DFT results

r²SCAN run on ZrTi2Si2 (P4/mbm), -2% uniaxial strain along [001] finished: lattice parameter a = 6.967 Å, lattice parameter c = 3.323 Å, D_calc = 5.006 g cm⁻³, mean distance to the closest neighbouring atom = 2.566 Å, shortest Zr–neighbor distance in the first coordination shell = 2.765 Å, largest Zr–ligand distance in the first coordination shell = 3.323 Å
GGA-PBEsol run on CdGeO3 (R-3c) finished: lattice parameter a = 5.279 Å, lattice parameter c = 12.93 Å, D_calc = 7.440 g cm⁻³, mean distance to the closest neighbouring atom = 1.974 Å, shortest Ge–neighbor distance in the first coordination shell = 1.921 Å, largest Ge–ligand distance in the first coordination shell = 1.921 Å [measured: CdGeO3 (diopside type, C2/c): density = 5.7 g/cm³ (direct density measurement)]
GGA-PBEsol run on Fe3Pt2Ni (C2/m) finished: lattice parameter a = 12.89 Å, unit-cell parameter b = 2.641 Å, lattice parameter c = 4.502 Å, D_calc = 13.43 g cm⁻³, mean distance to the closest neighbouring atom = 2.539 Å, lattice parameter β (conventional cell) = 95.78 deg
r²SCAN run on IrNiCuAl2 (P3m1), at 3 GPa finished: lattice parameter a = 3.975 Å, lattice parameter c = 5.038 Å, D_calc = 8.876 g cm⁻³, mean distance to the closest neighbouring atom = 2.415 Å, ⟨d_NN⟩ (Ir site, 11-fold coordination) = 2.584 Å